First-principles data

amorphous InGaZnO4 of low density (5.53 g/cm³), O atom (neighbours Zn at 1.91 Å (which has 4 O), Zn at 2.07 Å (5 O), In at 2.14 Å (4 O), In at 2.23 Å (5 O); 2.37 Å from the defect) at an O vacancy (charge +1; the missing O was bonded to 2 In and 2 Zn; nearest metals In at 1.9 Å, In at 2.2 Å, Zn at 2.4 Å, Zn at 3.1 Å and Zn at 3.6 Å) by LAK on r2SCAN geometries (remark: not checked against measurements; a learned potential made the glass; this form is never the stable one in HSE06) => ¹⁷O a_iso -60.3 MHz, ¹⁷O hyperfine coupling A_xx (smallest-magnitude principal value) -51.4 MHz, ¹⁷O hyperfine tensor eigenvalue of second-largest magnitude -51.6 MHz, largest-magnitude principal value of the ¹⁷O hyperfine tensor -78.0 MHz